{"formula": "CNH/Ti5Si3(0001) with mixed Si/Ti termination", "xc": "rev-vdW-DF2", "remark": "the program warned about an electronic state; an adsorbed atom has sunk below the surface", "ω_max of the adsorbate (harmonic) [cm-1]": 2352}